Computed values

formula, space group, system, functional, remark, result
AuVTe2 (gold vanadium telluride), R-3m, under 15 GPa, DFT (LDA), doubtful, ⟨vF⟩ 2.895 10⁵ m/s
3R-NbS2, R3m, +3% uniaxial strain along [11-20], rev-vdW-DF2, -, ⟨vF⟩ 2.254 10⁵ m/s; total energy per atom referenced to zero strain 7.452 meV atom⁻¹; axial stress under uniaxial loading (tensile positive) 4.139 GPa
HfSc2Cu intermetallic, P4/mmm, -, hybrid DFT (HSE06), doubtful, ⟨vF⟩ 3.616 10⁵ m/s
L12 Ni3Sn, Pm-3m, -, MS-B86bl, -, ⟨vF⟩ 1.468 10⁵ m/s